First-principles data

[TASK] trigonal NbMo₂CrC₂ in P3m1 (remark: doubtful: the average over energy may be far from the value at the Fermi level itself, and can even change the other way): density of states N(E) averaged over approximately E_F ± 0.4 eV = 0.529 states/eV per atom
[r2SCAN+rVV10] tetragonal Mg₆CrMnO₈ in P4/mmm, neutral missing O atom (next to 4 Mg and 2 Mn), 32-atom cell: density of states N(E) averaged over approximately E_F ± 0.4 eV = 0.120 states/eV per atom, spin polarisation in the vicinity of the Fermi level = -25.49 %, total spin magnetic moment of the cell = 17.26 μB, maximum site-projected spin moment = 4.176 μB
[r2SCAN+SOC] hexagonal Zr₉Mo₄O₃ in P6₃/mmc, F-for-O substitution, 1 in 6: density of states N(E) averaged over approximately E_F ± 0.4 eV = 0.642 states/eV per atom
[AM05] Y3Pd12Ag in P4/mmm: density of states N(E) averaged over approximately E_F ± 0.4 eV = 0.732 states/eV per atom
[vdW-DF2] hexagonal Nb₃Te₄ in P6₃/m: density of states N(E) averaged over approximately E_F ± 0.4 eV = 0.471 states/eV per atom
[r²SCAN] gold, substitutional W, 1 in 27: density of states N(E) averaged over approximately E_F ± 0.4 eV = 0.462 states/eV per atom
[HSEsol] tetragonal RuAl₅ in I4/mcm, neutral interstitial Al, 24-atom cell: density of states N(E) averaged over approximately E_F ± 0.4 eV = 0.323 states/eV per atom
[GAM] HfTiV8Si6 in C2, neutral Hf-on-V antisite, 32-atom cell: density of states N(E) averaged over approximately E_F ± 0.4 eV = 0.810 states/eV per atom
[MS-B86bl] monoclinic ordered Ge₀.₅Si₃Sn₀.₅C₃ in Cm, neutral missing Si atom (site 5 of 6), 28-atom cell: density of states N(E) averaged over approximately E_F ± 0.4 eV = 0.038 states/eV per atom
[rVV10] trigonal ZrMoS₂Te₂ in P3m1: density of states N(E) averaged over approximately E_F ± 0.4 eV = 0.475 states/eV per atom
[HSE06] orthorhombic Sr₅Au₂Ga in Fmmm, neutral missing Sr atom (9-fold site), 32-atom cell: density of states N(E) averaged over approximately E_F ± 0.4 eV = 0.580 states/eV per atom
[vdW-DF2] monoclinic Ni₅O₈ in C2/m (remark: not the ground state): density of states N(E) averaged over approximately E_F ± 0.4 eV = 0.291 states/eV per atom, spin polarisation in the vicinity of the Fermi level = -29.21 %, maximum site-projected spin moment = 1.401 μB